Gd2NCl3 in Pbcn was studied in r2SCAN shifted to the HSE06 gap, where its na(589 nm) equals 2.04, its b-axis refractive index at 589 nm equals 2.04 and its refractive index for 589 nm light polarised parallel to the c-axis equals 2.09. Within r2SCAN shifted to the HSE06 gap, orthorhombic YBiRu2O7 in Imma, #74 is found to have a na(589 nm) of 2.12, a b-axis refractive index at 589 nm of 2.65 and a refractive index for 589 nm light polarised parallel to the c-axis of 2.39. Within r2SCAN shifted to the HSE06 gap, NaHoP4O12 in P21/c is found to have a b-axis refractive index at 589 nm of 1.60, a na(589 nm) of 1.60 and a refractive index at 589 nm normal to the ab plane of 1.63. Rb2SrRu2O7 in I4/mmm was studied in r2SCAN shifted to the HSE06 gap, where its index of refraction at 589 nm for light polarized perpendicular to the c-axis equals 3.33 and its refractive index for 589 nm light polarised parallel to the c-axis equals 2.76. Within r2SCAN shifted to the HSE06 gap, monoclinic Na3CeSm2S6 in C2/m, #12 is found to have a refractive index at 589 nm normal to the ab plane of 2.05, a na(589 nm) of 2.17 and a b-axis refractive index at 589 nm of 2.17. Within r2SCAN+rVV10 shifted to the HSE06 gap, monoclinic RbAcTiS4 in P2_1/m, #11 is found to have a refractive index at 589 nm normal to the ab plane of 2.27, a b-axis refractive index at 589 nm of 2.33 and a na(589 nm) of 2.41. Within r2SCAN+rVV10 shifted to the HSE06 gap, CsCaDyCl6 in P312 is found to have an index of refraction at 589 nm for light polarized perpendicular to the c-axis of 1.63 and a refractive index for 589 nm light polarised parallel to the c-axis of 1.62. CsCrO3F in Cc was studied in r2SCAN shifted to the HSE06 gap, where its principal refractive index at 589 nm (axis inclined 59° to c) equals 1.72, its b-axis refractive index at 589 nm equals 1.83 and its principal refractive index at 589 nm (31° from a) equals 1.91.